amorphous form of InGaZnO₄, Zn atom (bonded to 4 O; to 5 O without the defect; 2.45 Å from the defect) at an O vacancy (charge +2; the missing O was bonded to 3 In and 1 Zn; nearest metals In at 2.2 Å, In at 2.4 Å, Zn at 2.5 Å, In at 2.5 Å and Zn at 3.1 Å)
functional: LAK on r2SCAN geometries
remark: such values missed their lab check; a learned potential made the glass
⁶⁷Zn quadrupole coupling constant (C_Q): 21.9 MHz